Computed values

rev-vdW-DF2 run on Si(110) slab with H atoms on the remaining surface sites, band of the bend of SiH bonded to three Si (2 modes per cell) at the reacting site after the step SiH3* → SiH* + H2(g) (at two bonded surface atoms (Si-SiH3 and Si-H)), computational cell 1.3 nm² in area (remark: the product may have lower forms) finished: mean harmonic wavenumber weighted by IR intensity = 607 cm^-1
r2SCAN run on alpha-quartz SiO2 (space group P3221), vacancy of Si next to interstitial H, charge +1, C1 symmetry, local vibrational mode: the 3rd highest of 3 found about its light atoms, in a phonon gap (remark: its lab check passed, but had no case like this; further local modes may be missing; may depend on the cell's size and k-points) finished: harmonic frequency = 972 cm^-1, ω_harm (defect H → D) = 954 cm^-1